Calculated properties

optB88-vdW gives Mg3PtZn3Ge2 in P-62m, hexagonal a DOS within ~0.2 eV of E_F of 0.284 states/eV per atom. HSE06+D3(BJ) gives PtV2S4Se2 in C2/m, monoclinic (same cell size and shape as PtNb2S4Se2) a DOS within ~0.2 eV of E_F of 0.139 states/eV per atom. DFT-LDA predicts that ScHfRuCo in F-43m has a DOS within ~0.2 eV of E_F of 0.437 states/eV per atom and a mean Fermi speed of 4.029 10⁵ m/s. HSE06 hybrid DFT predicts that Mg4PdIn in I422, tetragonal has a DOS within ~0.2 eV of E_F of 0.282 states/eV per atom, an elastic stiffness coefficient c11 of 56.93 GPa, an elastic stiffness coefficient c12 of 72.42 GPa, an elastic stiffness coefficient c13 of 29.24 GPa, an elastic stiffness coefficient c33 of 125.3 GPa and an elastic stiffness coefficient c44 of 23.19 GPa. DFT (PBEsol) gives Nb2Mn in I4/mmm, tetragonal a DOS within ~0.2 eV of E_F of 0.544 states/eV per atom, a mean Fermi speed of 5.611 10⁵ m/s, a polycrystalline shear modulus in the Voigt-Reuss-Hill approximation of 68.89 GPa, a modulus of elasticity (Hill average) of 186.8 GPa, an elastic stiffness coefficient c11 of 346.3 GPa and an elastic stiffness coefficient c12 of 158.3 GPa. N12 predicts that La3FeSn in P4mm, tetragonal has a DOS within ~0.2 eV of E_F of 0.567 states/eV per atom. r2SCAN meta-GGA predicts that CaAl2GaSi in I4mm has a DOS within ~0.2 eV of E_F of 0.414 states/eV per atom. r2SCAN meta-GGA predicts that ordered In0.5Ga0.5P0.5Sb0.5 in P3m1, trigonal (-3% (0001) biaxial strain) has a DOS within ~0.2 eV of E_F of 0.174 states/eV per atom, a mean Fermi speed of 3.827 10⁵ m/s, an energy relative to the unstrained structure of 18.14 meV per atom and a mean in-plane normal stress in the tension-positive convention of -3.486 GPa. HSE06 hybrid DFT gives Hf4CoAl in I422 a DOS within ~0.2 eV of E_F of 0.632 states/eV per atom. r2SCAN+D3(BJ) predicts that ordered Hf0.5Ti0.5Ge0.5Si1.5 in C2, monoclinic has a DOS within ~0.2 eV of E_F of 0.312 states/eV per atom. optB88-vdW gives Sn2SiGe3 in P3m1, trigonal a DOS within ~0.2 eV of E_F of 0.068 states/eV per atom. r2SCAN+D3(BJ) predicts that Ti3S3Se2Te in R3 has a DOS within ~0.2 eV of E_F of 0.258 states/eV per atom. LDA+SOC predicts that LaPdZnGe2 in I-4m2 (-2% biaxial strain in the (110) plane) has a DOS within ~0.2 eV of E_F of 0.264 states/eV per atom. DFT (PBEsol) gives Mn4Al3Si in P4/mmm, tetragonal (+0.75% (001) biaxial strain) a DOS within ~0.2 eV of E_F of 0.834 states/eV per atom, a spin polarization near E_F of -70.98 %, a largest atomic spin magnetic moment of 1.956 μ_B, an energy relative to the unstrained structure of 0.495 meV per atom and a mean in-plane normal stress in the tension-positive convention of 0.879 GPa. vdW-DF-cx predicts that corundum divanadium trioxide in R-3c, rhombohedral (-1% (10-10) biaxial strain) has a DOS within ~0.2 eV of E_F of 0.330 states/eV per atom, a spin polarization near E_F of 30.20 % and a largest atomic spin magnetic moment of 0.973 μ_B. In the lab, unstrained V2O3 (R-3c) shows an ordered moment of 1.2 μB (for V). DFT (PBEsol) predicts that In2B2N2SbAs in Cm has a DOS within ~0.2 eV of E_F of 0.109 states/eV per atom, a polycrystalline shear modulus in the Voigt-Reuss-Hill approximation of 53.17 GPa, a modulus of elasticity (Hill average) of 136.9 GPa, a VRH Poisson's ratio of 0.287, an isotropic aggregate V_P of 5.352 km/s and a speed of sound (shear waves, polycrystal) of 2.925 km/s. HSE06 hybrid DFT gives WPd4 in I4/m, tetragonal (same cell size and shape as WNi4) a DOS within ~0.2 eV of E_F of 0.468 states/eV per atom. DFT (PBEsol) gives Y2CoRu3P4 in C222, orthorhombic (+2% (001) biaxial strain) a DOS within ~0.2 eV of E_F of 0.544 states/eV per atom, an energy relative to the unstrained structure of 13.06 meV per atom and a mean in-plane normal stress in the tension-positive convention of 6.717 GPa. HSE06 hybrid DFT gives CaScNi2As2 in P-3m1, trigonal (same cell size and shape as CaYNi2As2) a DOS within ~0.2 eV of E_F of 0.214 states/eV per atom. DFT-LDA predicts that Lu3AsS2 in P-3m1 has a DOS within ~0.2 eV of E_F of 0.333 states/eV per atom. rev-vdW-DF2 predicts that PdPt2Al3 in P4/mmm, tetragonal has a DOS within ~0.2 eV of E_F of 0.315 states/eV per atom. r2SCAN+D3(BJ)-ATM gives TaWMoN3 in R3, rhombohedral a DOS within ~0.2 eV of E_F of 0.474 states/eV per atom. DFT (PBEsol) gives CaCuPtSi2 in I-4m2, tetragonal (-1.2% (001) biaxial strain) a DOS within ~0.2 eV of E_F of 0.465 states/eV per atom, an energy relative to the unstrained structure of 2.442 meV per atom and a mean in-plane normal stress in the tension-positive convention of -1.921 GPa. MS0 predicts that AgCu2AsTe4 in I-42m, tetragonal (under biaxial strain of +1.6% in the (001) plane, other dimensions fixed) has a DOS within ~0.2 eV of E_F of 0.243 states/eV per atom.